DFT results

At the optB88-vdW//rev-vdW-DF2 level, the surface reaction SiIOC(CH3)(CHC(CH3)(O))(ads) → acac(ads) + SiI(ads) on MnP-type RhSi(011) with Si termination (lattice parameters b < a < c) (acac: acetylacetonate) (remark: the same calculation in rev-vdW-DF2 missed its lab check) shows an activation barrier relative to the adsorbed reactant of 1.38 eV. At the optB88-vdW//rev-vdW-DF2 level, the reaction H2* → 2 H* on Mo/N-terminated β-Mo2N(001) (remark: the same calculation in rev-vdW-DF2 missed its lab check) shows an activation barrier relative to the adsorbed reactant of 0.19 eV and an E_TS relative to the gas-phase reactant of -0.36 eV. According to RPBE//rev-vdW-DF2, *SiCl3 → *SiCl2 + *Cl on CoSi2(111) (Si-terminated) has an activation barrier relative to the adsorbed reactant of 0.38 eV. At the r²SCAN+rVV10//rev-vdW-DF2 level, the decomposition of surface-bound SiF2CH3 to surface-bound SiFCH3 and fluorine adatom on Ir(111) (remark: the same calculation in rev-vdW-DF2 missed its lab check) shows an activation barrier relative to the adsorbed reactant of 1.45 eV. At the optB88-vdW//rev-vdW-DF2 level, the reaction WH2(cyclo[CCHCHCHCH])(Cp)* → WH2(Cp)* + cyclo[CCHCHCHCH]* on W(110) (remark: the same calculation in rev-vdW-DF2 missed its lab check) shows an activation barrier relative to the adsorbed reactant of 1.13 eV. According to optB88-vdW//rev-vdW-DF2, the reaction AlH(Me-amd)* → Al(Me-amd)* + H* on Al-terminated RuAl(100) (Me-amd: N,N'-dimethylacetamidinate) (remark: the same calculation in rev-vdW-DF2 missed its lab check) has an activation barrier relative to the adsorbed reactant of 0.95 eV. According to optB88-vdW//rev-vdW-DF2, the CH2CCHC* → CH2C* + CHC* reaction on silicon-terminated PtSi(011) (axes b < a < c) (remark: the same calculation in rev-vdW-DF2 missed its lab check) has an activation barrier relative to the adsorbed reactant of 1.68 eV. At the r²SCAN+rVV10//rev-vdW-DF2 level, the reaction Al(N(CH3)2)Cl2* → Al(N(CH3)2)Cl* + Cl* on Al/Sc-terminated Al3Sc(111) (remark: the same calculation in rev-vdW-DF2 missed its lab check) shows an activation barrier relative to the adsorbed reactant of 0.37 eV and an E_TS relative to the gas-phase reactant of -1.76 eV. According to RPBE//rev-vdW-DF2, the reaction CCC* → C2* + C* on Al-terminated Al3Ti(110) (remark: the surface itself rearranges; the barrier may be too low, as DFT didn't follow the whole path) has an activation barrier relative to the adsorbed reactant of 2.60 eV. At the optB88-vdW//rev-vdW-DF2 level, the reaction BH2F* → BHF* + H* on Rh(111) (remark: the same calculation in rev-vdW-DF2 missed its lab check; the path may rise further; only an estimate, as no saddle converged; further bonds break past the saddle) shows an activation barrier relative to the adsorbed reactant of 0.00 eV and an E_TS relative to the gas-phase reactant of -0.15 eV. At the r²SCAN+rVV10//rev-vdW-DF2 level, the reaction Al(acac)(CH3)2* → Al(CH3)2* + acac* on Mo(111) (acac: acetylacetonate) (remark: the same calculation in rev-vdW-DF2 missed its lab check; the barrier may be far too high, as the path may not begin at the reactant's lowest pose) shows an activation barrier relative to the adsorbed reactant of 0.51 eV and an E_TS relative to the gas-phase reactant of -3.09 eV. According to optB88-vdW//rev-vdW-DF2, the surface reaction C2H5(a) → C2H4(a) + H(a) on the Al termination of θ-CuAl2(001) in the presence of preadsorbed O (10.9 atoms per nm²) (supercell area of 1.46 nm²) (remark: the same calculation in rev-vdW-DF2 missed its lab check on clean surfaces' barriers; the surface itself rearranges; an adsorbed state may be short-lived; the layer has a lower arrangement that the search missed; may include a further rebuilding of the surface) has an activation barrier relative to the adsorbed reactant of 1.35 eV. At the optB88-vdW//rev-vdW-DF2 level, the reaction HCN* → CH* + N* on Ru(10-11) (remark: the same calculation in rev-vdW-DF2 missed its lab check) shows an activation barrier relative to the adsorbed reactant of 0.92 eV and an E_TS relative to the gas-phase reactant of -1.38 eV. According to rev-vdW-DF2, scission of CH3C(CH3)O* into CH3CCH3* and O* on γ-TiAl(110) terminated by Al (remark: this method missed its lab check) has an activation barrier relative to the adsorbed reactant of 0.24 eV and an E_TS relative to the gas-phase reactant of -1.33 eV. At the r²SCAN+rVV10//rev-vdW-DF2 level, Al(CH2CHCH2)(CH3)2* dissociation into Al(CH2CHCH2)(CH3)* and CH3* on the Al/Ir-terminated IrAl(110) surface (remark: the same calculation in rev-vdW-DF2 missed its lab check; close to its periodic image, so may depend on the cell's size) shows an activation barrier relative to the adsorbed reactant of 0.29 eV and an E_TS relative to the gas-phase reactant of -2.94 eV. At the optB88-vdW//rev-vdW-DF2 level, the reaction AlH(dmap)* → AlH* + dmap* on Al/Ni-terminated NiAl(110) (dmap: 1-dimethylamino-2-propoxide) (remark: the same calculation in rev-vdW-DF2 missed its lab check) shows an activation barrier relative to the adsorbed reactant of 1.65 eV. At the rev-vdW-DF2 level, the decomposition of surface-bound CH3OH to surface-bound CH2OH and hydrogen adatom on Ni(111) (remark: this method missed its lab check) shows an activation barrier relative to the adsorbed reactant of 0.81 eV and an E_TS relative to the gas-phase reactant of 0.24 eV. At the optB88-vdW//rev-vdW-DF2 level, the reaction HN(CH3)2* → N(CH3)2* + H* on Si-terminated TaSi2(10-12) (remark: the same calculation in rev-vdW-DF2 missed its lab check) shows an activation barrier relative to the adsorbed reactant of 0.98 eV and an E_TS relative to the gas-phase reactant of -0.23 eV. At the rev-vdW-DF2 level, CHNH2* → NH2* + CH* on Co(0001) (remark: this method missed its lab check) shows an activation barrier relative to the adsorbed reactant of 0.77 eV. At the r²SCAN+rVV10//rev-vdW-DF2 level, the reaction Mo(N(CH3)2)4* → Mo(CH3NCH2)(N(CH3)2)3* + H* on Si-terminated hexagonal MoSi2(10-11) (remark: the same calculation in rev-vdW-DF2 missed its lab check; the barrier may be too low, as DFT didn't follow the whole path) shows an activation barrier relative to the adsorbed reactant of 1.26 eV and an E_TS relative to the gas-phase reactant of -1.63 eV. At the r²SCAN+rVV10//rev-vdW-DF2 level, CH3CCH* dissociation to CH3C* + CH* on Si-terminated TiSi2 (C54) (111) (remark: the same calculation in rev-vdW-DF2 missed its lab check) shows an activation barrier relative to the adsorbed reactant of 1.37 eV and an E_TS relative to the gas-phase reactant of -1.11 eV. According to optB88-vdW//rev-vdW-DF2, the reaction Rh(CH3NC(CH3)NCH2)(CO)2* → Rh(CO)2* + CH3NC(CH3)NCH2* on Al/Rh-terminated RhAl(110) (remark: the same calculation in rev-vdW-DF2 missed its lab check) has an activation barrier relative to the adsorbed reactant of 0.22 eV. At the r²SCAN+rVV10//rev-vdW-DF2 level, the reaction CH2CH* → C2H2* + H* on Cu(111) (remark: the same calculation in rev-vdW-DF2 missed its lab check) shows an activation barrier relative to the adsorbed reactant of 0.72 eV. According to rev-vdW-DF2, *SiHCl3 → *SiHCl2 + *Cl on Mo3Si(110) (Si-terminated) (remark: this method missed its lab check; DFT didn't follow the whole path) has an activation barrier relative to the adsorbed reactant of 0.01 eV and an E_TS relative to the gas-phase reactant of -0.48 eV.